First-principles data

r²SCAN+rVV10 predicts that a free-standing (0001) film of 5 cation layers cut from layered hexagonal (P63/mmc) ZnO (indexed on a 3.4 × 3.4 × 4.4 Å cell, bare) (remark: not checked against measurements) has an average cation Bader charge in cation layer 1 from the surface (averaged over both surfaces) of 1.27 e, an average cation Bader charge in cation layer 2 from the surface (averaged over both surfaces) of 1.29 e and an average cation Bader charge in cation layer 3 from the surface (averaged over both surfaces) of 1.30 e.
r²SCAN+rVV10 gives a free-standing (011) slab of monoclinic (P21/c) ZrO2 with 8 cation layers (each surface carrying 2 added H2O per 38 Å²) (remark: not checked against measurements) an average cation Bader charge in cation layer 1 from the surface (averaged over both surfaces) of 2.68 e, an average cation Bader charge in cation layer 2 from the surface (averaged over both surfaces) of 2.68 e, an average cation Bader charge in cation layer 3 from the surface (averaged over both surfaces) of 2.67 e and an average cation Bader charge in cation layer 4 from the surface (averaged over both surfaces) of 2.67 e.
r²SCAN+rVV10 gives a free-standing (100) film of 8 cation layers cut from rutile (P42/mnm) SnO2 (bare) (remark: not checked against measurements) an average cation Bader charge in cation layer 1 from the surface (averaged over both surfaces) of 2.45 e, an average cation Bader charge in cation layer 2 from the surface (averaged over both surfaces) of 2.59 e, an average cation Bader charge in cation layer 3 from the surface (averaged over both surfaces) of 2.60 e and an average cation Bader charge in cation layer 4 from the surface (averaged over both surfaces) of 2.60 e.
r²SCAN+rVV10 predicts that an unsupported (111) thin film of brookite-phase TiO2 with 4 cation layers (clean slab, indexed to a 9.2 × 5.4 × 5.1 Å bulk cell) (remark: not checked against measurements) has an average cation Bader charge in cation layer 1 from the surface (averaged over both surfaces) of 2.29 e and an average cation Bader charge in cation layer 2 from the surface (averaged over both surfaces) of 2.34 e.
r²SCAN+rVV10 predicts that a polar o-phase (Pca21) HfO2 (001) film with 3 layers of metal ions and vacuum on both sides (polar along c, added OH⁻/H⁺ ion pairs at 1 per 26 Å² cell, anion on the positive face and cation on the negative) (remark: not checked against measurements) has a mean cation q_Bader (cation layer 1 from the +P face) of 2.62 e, a mean cation q_Bader (cation layer 2 from the +P face) of 2.66 e and a mean cation q_Bader (cation layer 3 from the +P face) of 2.62 e.
r²SCAN+rVV10 predicts that a free-standing (0001) film of 8 cation layers cut from α (corundum, R-3c) Al2O3 (indexed on a 4.8 × 4.8 × 13.0 Å cell, with 1 HCl taken up on each face per 20 Å² cell) (remark: not checked against measurements) has an average cation Bader charge in cation layer 1 from the surface (averaged over both surfaces) of 2.49 e, an average cation Bader charge in cation layer 2 from the surface (averaged over both surfaces) of 2.52 e, an average cation Bader charge in cation layer 3 from the surface (averaged over both surfaces) of 2.52 e and an average cation Bader charge in cation layer 4 from the surface (averaged over both surfaces) of 2.52 e.
r²SCAN+rVV10 gives a free-standing (100) film of 6 cation layers cut from antipolar orthorhombic (Pbca) Hf0.5Zr0.5O2 (indexed on a 10.0 × 5.2 × 5.1 Å cell, Hf and Zr in alternate planes, with 1 H2O taken up on each face per 27 Å² cell) (remark: not checked against measurements) an average cation Bader charge in cation layer 1 from the surface (averaged over both surfaces) of 2.63 e, an average cation Bader charge in cation layer 2 from the surface (averaged over both surfaces) of 2.66 e and an average cation Bader charge in cation layer 3 from the surface (averaged over both surfaces) of 2.67 e.
r²SCAN+rVV10 predicts that a freestanding 6-cation-layer (-201) slab cleaved from bulk C2/m β-Ga2O3 (indexed with a = 12.2 Å, b = 3.0 Å, c = 5.8 Å, (2×1) slab, each surface with 1 adsorbed H2O per 45 Å²) (remark: not checked against measurements) has an average cation Bader charge in cation layer 1 from the surface (averaged over both surfaces) of 1.95 e, an average cation Bader charge in cation layer 2 from the surface (averaged over both surfaces) of 1.95 e and an average cation Bader charge in cation layer 3 from the surface (averaged over both surfaces) of 1.95 e.